| Compound | Space group | Case | Method | Remark | Result |
|---|---|---|---|---|---|
| TaHf2MoCo2 | Fmm2 | - | HSE06 | - | volume 15.8 Å³/atom |
| PdPbF6 | R-3 | -2% biaxial strain in the (0001) plane | PET-MAD-S 1.6+D3(BJ) (machine-learned potential) | - | energy relative to the unstrained cell 1.787 meV/atom; mean in-plane stress, positive in tension -0.987 GPa |
| SrZnO2 (strontium zincate) | P3121 | - | r2SCAN | - | lowest optical phonon at the zone centre (negative if imaginary) 47.00 cm⁻¹; mean electronic relative permittivity 3.636; long-wavelength refractive index (mean over directions) 1.907; birefringence (extraordinary less ordinary index) 0.006 |
| CaF2-type nickel disilicide | - | - | GFN1-xTB (tight binding) | without LO-TO splitting | top optical phonon 185 cm-1 |
| Rb3NaI4 | Cmmm | - | PET-OMat-S (machine-learned potential) | - | energy of formation -1.53 eV/atom |
| Sc2AlGa | Amm2 | - | r2SCAN+D3(BJ)-ATM | - | density of states within about 0.4 eV of the Fermi level 0.829 states/eV per atom |
| InAl2SbAs2 | P3m1 | - | LDA | without LO-TO splitting | top optical phonon 368 cm-1 |
| Zr3NbGa2N2 | P3m1 | on the lattice of Ti3NbGa2N2 | HISS | - | density of states within about 0.2 eV of the Fermi level 0.308 states/eV per atom |
| BaSrMg2Si2 | P4mm | - | PBEsol | - | density of states within about 0.4 eV of the Fermi level 0.162 states/eV per atom |
| WGe5C6 | C222 | at 6 GPa | r2SCAN | - | longest distance from Ge to its first shell of neighbours 1.990 Å; change in volume -3.045 % |
| SrCu2O3 | Pmmn | -0.5% uniaxial strain along [001] | MACE-MPA-0 (machine-learned potential) | - | volume 13.6 Å³/atom |
| MnFe2Ni | R-3m | - | rev-vdW-DF2 | - | density of states within about 0.2 eV of the Fermi level 1.371 states/eV per atom; mean Fermi velocity 2.107 10⁵ m/s; spin polarisation near the Fermi level -18.19 %; largest spin moment on one atom 2.660 μB |
| Cu4SnPbS6 | Cm | - | HSE06 | - | energy of formation -0.36 eV/atom |
| NaHgSbSe4 | I-4 | on the lattice of NaHgSbS4 | MACE-MPA-0 (machine-learned potential) | - | lowest optical phonon at the zone centre (negative if imaginary) 31.67 cm⁻¹ |
| Ag3ZnIn2 | P4/mmm | - | r2SCAN+SOC | - | volume 18.8 Å³/atom |
| BaInSiF | P4/nmm | - | r2SCAN | - | energy of formation -1.72 eV/atom |